Computed values

| compound | space group | case | method | theoretical bandgap [eV] |
|---|---|---|---|---|
| BaNiGa₂ | R3̄m | on the lattice of BaIrGa2 | HSE12s | 0.00 |
| ScMnNiPt | F4̄3m | on the lattice of ScMnRhPt | MS2 | 0.00 |
| Cd₂SbAsS₄Br₂ | Cm | - | revPBE0 | 2.62 |
| Ca₄As₂ClBr | P2/m | - | HSE12s | 2.12 |
| Ti₂ZrVGe₂ | P4̄m2 | -1% biaxial strain in the (001) plane | SG4 | 0.00 |
| BaGeO3 | R-3 | - | HISS | 6.01 |
| Mg₂ZnP₂ | P3m1 | - | WC | 0.90 |
| KFe₂IO₆ | R3 | - | HISS | 4.52 |